VHf$_{3}$Ta$_{4}$C$_{6}$ (P1) | r2SCAN meta-GGA | density ρ 12.86 g cm⁻³ | mean nearest-neighbour distance 2.151 Å | a-axis length 5.459 Å | b 6.306 Å | cell length c 6.332 Å | mean bond length at the V site for 4-fold coordination 2.115 Å